Computed values

| compound | space group | system | theory | remark | result |
|---|---|---|---|---|---|
| N occupying the oxygen site in underdense a-InGaZnO4 (ρ = 5.24 g cm⁻³) | - | at an O site originally bonded to Ga at 1.81 Å, Ga at 1.85 Å, Zn at 2.01 Å, Fermi level at the conduction band minimum, against ½N2 and ½O2 | r2SCAN | a learned potential made the glass; not checked against measurements, and a related check on crystals missed; one site in one model; may include the glass's own relaxation; includes a lasting rearrangement of the glass | defect formation energy, q = -1 4.21 eV |
| vitreous Si4O5N2 | - | one He atom, at one cell's lowest site, centred 2.82 Å from the nearest atom of the undisturbed glass, closest contact He to O 2.83 Å | r2SCAN on r2SCAN+rVV10 geometries | not checked against measurements; a learned potential made the glass | binding energy of the dissolved species in the host (free gas as zero, negative if bound) 0.01 eV |
| amorphous Si3N4 with 4.3 NH2 and 4.3 NH per nm² | - | reaction RuO4 → RuO4* (in which the surface's Si-N bond parts) at a full inhibitor layer of butanoic acid (bound by nPrCOOH + NH2* → C4H7O2* + NH3; 4.3 per nm²), less one molecule per cell,, 1.16 nm² cell, gas at 10 Pa | transition-state theory on HSE06-D3(BJ)//r2SCAN+rVV10 | not checked against measurements; from a constrained structure, not a true saddle; its edge-sharing tetrahedra may be unusually reactive; its electronic state is in doubt; one patch of a glass that a learned potential made; other bonds change too; the final products' energy is unknown; the slab has a lower form; with estimated vibrations | log10 of the net turnover frequency in s⁻¹ at 150 °C, neglecting competing reactions -36.4; log10 of the net turnover frequency in s⁻¹ at 250 °C, neglecting competing reactions -29.3; log10 of the net turnover frequency in s⁻¹ at 350 °C, neglecting competing reactions -24.4 |
| Cl at the Σ5 (310)[001] symmetric tilt grain boundary in fcc Cu | - | substituting for Cu, 1.24 solute atoms per nm² | LAK + Landauer transport | the same calculation in r2SCAN missed its lab check on pure metals' clean boundaries; may not be converged | impurity-induced excess boundary resistance (resistance × area) 0.167 fΩ m²; resistance-area product 0.324 fΩ m²; mean electron reflection probability 27.0 %; Landauer conductance per unit area 0.8329 ×10¹⁵ S/m² |
| parallel bilayer of HfSe2 sliding from AbC AbC to AbC BcA stacking | - | sites lettered from the bottom, anions in capitals | optB86b-vdW | not checked against measurements; sensitive to the choice of valence shells | interlayer binding energy (in AbC AbC stacking) 22.64 meV/Å²; sliding barrier (out of AbC AbC stacking) 34.54 meV per unit cell; sliding barrier per area (out of AbC AbC stacking) 2.869 meV/Å²; sliding barrier (out of AbC BcA stacking) 2.97 meV per unit cell; peak interlayer shear stress (out of AbC AbC stacking) 522 MPa |
| gas-phase ion-pair formation e⁻ + MeCHO → HCO⁺ + CH3⁻ + e⁻ | - | parent molecule: acetaldehyde | r2SCAN-D4//ωB97X-D3(BJ) | not checked against measurements | thermochemical reaction threshold ΔE(0 K) 11.90 eV |
| chlorinated monoclinic HfO2(-111), with 2.3 terminal Cl and 6.9 bridging Cl per nm² | - | bis(cyclopentadienyl)ruthenium adsorbed, 1.31 nm² cell, gas at 10 Pa | transition-state theory on optB88-vdW//r2SCAN+rVV10 | not checked against measurements; includes the strain of a crowded layer | log10 of the equilibrium site occupancy (fraction of sites) by the intact molecule at 250 °C, neglecting reactions -7.1 |
| bare Mo(110) | - | MoOCl4 adsorbed on a full inhibitor layer of ethanol (bound by EtOH → C2H5O* + ½ H2; 5.9 per nm²), less one molecule per cell,, 1.54 nm² cell, gas at 10 Pa | transition-state theory on rev-vdW-DF2//r2SCAN+rVV10 | not checked against measurements; the adsorbed precursor is ionized, so this holds only at about one per cell; the reference layer relaxed to a lower form; with estimated vibrations | log10 of the equilibrium site occupancy (fraction of sites) by the intact molecule at 400 °C, neglecting reactions 0.0 |
| gas-phase ion-pair formation e⁻ + GeMeBr2 → GeMeBr⁺ + Br⁻ + e⁻ | - | - | ωB97M-V//ωB97X-D3(BJ) | not checked against measurements | thermochemical reaction threshold ΔE(0 K) 7.37 eV |
| CHOH adsorbed on the Al-terminated θ-CuAl2(001) surface | - | - | rev-vdW-DF2 | - | q_ads (Bader) -1.55 e; work function change upon adsorption at one adsorbate per 1.46 nm² -0.25 eV; highest-frequency harmonic mode of the adsorbate 3551 cm⁻¹ |
| the reactant complex of the gas-phase reaction MoCl5 + cyclo[OSiH2OSiH2OSiH2] → Mo(OSiH2OSiH2OSiH2Cl)Cl4 | - | doublet; second reactant: a molecular model of a siloxane ring of three Si; surface modeled: silica | PW6B95-D3(BJ)//ωB97X-D3(BJ) | not checked against measurements | relative enthalpy at 298 K (vs. separated reactants) -46.8 kJ mol⁻¹ |
| zinc-blende SiGe | F-43m | vacancy of Ge, an ordered alloy, net spin 2 μB at charge -2 and 1 μB at charge -3 | HSE06 | the same atoms are lower as another defect; the spin is unsure; it has rearranged away from the named sites | mass-weighted lattice relaxation ΔQ between the -2 and -3 charge states 11.61 amu^½ Å; max. atomic displacement, -2/-3 1.75 angstrom |